Computed values

Calculations on the etch step (*O)2SiF2 + H2(g) → (*O)SiHF2 + *OH (H2 breaking the Si-O back bond) on α-quartz SiO2(0001) with 9.7 geminal silanols per nm² (1.44 nm² cell) with HSE06-D3(BJ)//r2SCAN+rVV10 with a ωB97M-V cluster correction (remark: r2SCAN+rVV10 missed its lab check on barriers; a higher saddle may lie on the way; a lower path may exist) yield an energy barrier from the adsorbed reactants to the transition state of 2.65 eV, a relative TS energy (separated reactants = 0) of 2.56 eV and a back-reaction barrier of 1.56 eV.
Calculations on the reaction Si-H* + Si2H6 → Si-SiH3* + SiH4 (ligand exchange on a hydrogen-ended surface) on (2×1) dimer reconstruction of silicon (100) bearing one chemisorbed hydrogen atom on each dimer atom (simulation cell of area 1.18 nm²) with HSE06-D3(BJ)//r2SCAN+rVV10 with a ωB97M-V cluster correction (remark: not checked against measurements) yield an E$_{a}$ (from the adsorbed state) of 2.60 eV, a relative energy of the TS (separated reactants = 0) of 2.09 eV, a reverse barrier from the adsorbed products of 2.67 eV and an overall barrier for reaction and desorption, taken as the largest uphill energy difference from any earlier to any later state of 2.60 eV.